Computed values

Compound & Symmetry & Case & Method & Remark & Result \\
\hline
Cs3IrO4 & No. 139 & Cl replacing O, on 1 of 16 sublattice sites & HSE06 & - & substitution energy -0.57 eV \\
InSb3S6 & Cmc21 & - & LDA & doubtful: it includes the strain energy of another functional's geometry & enthalpy of formation -0.33 eV per atom \\
RuRh3 & No. 221 & - & optB88-vdW & - & theoretical energy gap 0.00 eV \\
Ru2Co & P-3m1 & (0001) surface, 18.9 Å film & PBEsol & - & net magnetization 0.34 μB/atom \\